DFT results

amorphous SiO2 surface bearing 4.1 OH groups per nm², tetrakis(dimethylamido)hafnium adsorbed on a full inhibitor layer of 1,2,4-triazole (bound by triazole + OH* → C2H2N3* + H2O; 3.4 per nm²), less one molecule per cell,, 1.45 nm² slab cell, gas phase at 10 Pa by transition-state theory on ωB97M-V//r²SCAN+rVV10 (remark: not checked against measurements; one patch of a glass that a learned potential made; the slab has a lower form; with estimated vibrations) => log10 θeq of the intact molecule at 250 °C, neglecting reactions -6.8
amorphous InGaZnO4 of low density (5.24 g/cm³), O atom (neighbours Ga at 1.87 Å (which has 4 O), In at 2.06 Å (4 O), Zn at 2.14 Å (4 O); 2.46 Å from the defect) at an O vacancy (charge +2; the missing O was bonded to 2 Ga and 1 Zn; nearest metals Zn at 1.7 Å, Ga at 2.6 Å, Ga at 2.8 Å, Ga at 3.6 Å and Ga at 3.7 Å), 1 eV broadening, energy scale calibrated to ZnO's measured peak by LAK with a full core hole on r²SCAN geometries (remark: not checked against measurements; a learned potential made the glass; includes a lasting rearrangement of the glass) => absolute height of the 1st of 3 peaks in the oxygen K-edge absorption spectrum 0.35 Mb, σ_peak (O K-edge, 2nd of 3 peaks) 1.24 Mb, O K-edge XANES peak cross-section (peak 3 of 3) 0.41 Mb
Si(nPr)(OMe)3 adsorbed on Mo(110), with half a layer of O in threefold hollows (2×1), coverage 0.55 per nm², intact by r²SCAN+rVV10 => min. d(O–Mo), adsorbate O to surface Mo 2.42 Å, largest-magnitude change in Si-O bond length on adsorption (signed) 0.049 Å, largest-magnitude change in C-O bond length on adsorption (signed) 0.041 Å
CH3C(CH2)C(CH2)CH2 on Ru(10-15) by rev-vdW-DF2 => minimum bond length from adsorbed-species carbon to surface ruthenium 2.15 Å, longest C-C bond length in the adsorbate 1.50 Å
monoclinic hafnium dioxide [#14], O vacancy, O site, CN = 4 (Hf), d_avg = 2.20 Å, M = 1 μB (q = +1), 0 μB (q = 0), metastable at q = +1 by DFT-r2SCAN (remark: such values missed their lab check) => lattice relaxation energy in charge state +1, starting from the relaxed structure of charge state 0 0.94 eV, Huang–Rhys S of the final charge state +1 after a vertical transition at the geometry of charge state 0 29, effective phonon energy at charge +1, +1/0 configuration coordinate 26 meV, lattice relaxation energy in charge state 0, starting from the relaxed structure of charge state +1 0.94 eV, Huang–Rhys S of the final charge state 0 after a vertical transition at the geometry of charge state +1 28, effective phonon energy at charge 0, +1/0 configuration coordinate 26 meV
gas-phase reaction Zn(NMe2)(OiPr) → Zn(NMe2) + OiPr by a collision-limit estimate on PBE0-D3(BJ) (remark: not checked against measurements) => log10 of the upper-bound first-order rate constant (s⁻¹) in the high-pressure limit at 200 °C -18.9, log10 of the upper-bound first-order rate constant (s⁻¹) in the high-pressure limit at 300 °C -12.2, log10 of the upper-bound first-order rate constant (s⁻¹) in the high-pressure limit at 400 °C -7.4
CH4 on CH3-terminated Si(111), all top-layer Si dangling bonds capped by CH3, molecular adsorption, coverage 0.87 nm⁻² by r²SCAN+rVV10 => shortest nonbonded H···C distance between adsorbate H and surface C 3.20 Å, largest-magnitude change in C-H bond length on adsorption (signed) 0.001 Å
reaction Al(MeCp)Cl* → AlCl* + (MeCp)* on Al/Sc-terminated Al3Sc(111) by rev-vdW-DF2 (remark: this method missed its lab check; the saddle is mainly another motion than the bond's breaking) => reaction barrier measured from the adsorbed reactant 0.27 eV
dissociation of adsorbed MoOBr4 into adsorbed MoOBr3 and Br on Mo/N-terminated β-Mo2N(001) by rev-vdW-DF2 => d(Mo–Br) at the transition state for the bond being cleaved 3.10 Å, magnitude of the TS imaginary frequency with the slab atoms held fixed 38 cm⁻¹, net Bader charge of the adsorbate at the transition state -1.40 e, zero-point energy correction to the forward activation energy -0.01 eV